Computed values

Formula	Space group	Method	Maximum magnetic moment on an individual atom [μB]	μ0M [T]	Fermi-level spin polarization magnitude [%]	Energy gain of the FM state over the most stable alternative spin configuration [meV per magnetic atom]
Ba2NbO4	I4/mmm	r²SCAN	0.26	0.00	0.00	-10